First-principles data

Calculations on the Hf-Pd-Ni-Al compound Hf₃PdNi₂Al₃ in P6̄2m with HSE06 yield a calculated VBM–CBM gap of 0.00 eV.
With HSE06, we obtain for the neutral H interstitial in scandium aluminum nitride (Sc₆Al₂N) in Fm3̄m (simulation box of 36 atoms) a near-Fermi-level density of states (DOS, window half-width ≈ 0.4 eV) of 0.689 states/eV per atom.
Calculations on SnGe₃Te₄ in Cmc2₁ with LDA (remark: doubtful: the gap is so narrow that the bands may be crossed or inverted) yield a calculated VBM–CBM gap of 0.09 eV.
Calculations on a (010)-oriented surface of lead tin telluride (PbSn₅Te₆) in C2/m (13.4 Å thin film) with HSE06 (remark: doubtful: it includes the strain energy of another functional's geometry) yield an E_surf of 0.23 J/m^2.
With LDA, we obtain for a (101)-oriented surface of magnesium zirconium arsenide (MgZr₂As₂) in P4/mbm (12.8 Å thin film) a calculated VBM–CBM gap of 0.00 eV.
With r2SCAN+SOC, we obtain for a (100)-oriented surface of zirconium tungsten silicide (Zr₂WSi₂) in P4/mbm (6.7 Å thin film) an E_surf of 2.67 J/m^2.
Calculations on a (010)-oriented surface of sodium bismuth oxide (Na₃BiO₄) in P2/c (13.4 Å thin film) with PBEsol yield an EA of 3.71 eV.
With PBEsol, we obtain for the neutral Zn vacancy (next to 2 Ag, 1 La and 11 Zn) in La-Ag-Zn compound LaAg₂Zn₁₀ in P1̄ (26-atom supercell, elemental reference states) a formation energy of 1.10 eV.
Calculations on a neutral Al vacancy (site 5 of 7) in CoAl3 in P-1 (32-atom cell) with BLYP yield a near-Fermi-level density of states (DOS, window half-width ≈ 0.4 eV) of 0.374 states/eV per atom.
With AM05, we obtain for Zn substituting for Ga in Mg5Ga2 in C2/c (1 in 8) a near-Fermi-level density of states (DOS, window half-width ≈ 0.4 eV) of 0.339 states/eV per atom.
With PBEsol, we obtain for a (100)-oriented surface of zirconium nitride (Zr₄N₅) in I4/m (14.4 Å thin film) an E_surf of 1.54 J/m^2.
Calculations on niobium nickel germanide (NbNiGe) in Pnma with r2SCAN-L yield a near-Fermi-level density of states (DOS, window half-width ≈ 0.4 eV) of 0.621 states/eV per atom.